Simulation summary

crystal  symmetry  theory  result
RbInO  C2/m, no. 12  DFT-HSE06  computed band gap 1.2 eV
Hf3Os  Pm-3m, no. 221  DFT-PBE  magnetic moment 0.0 μB per atom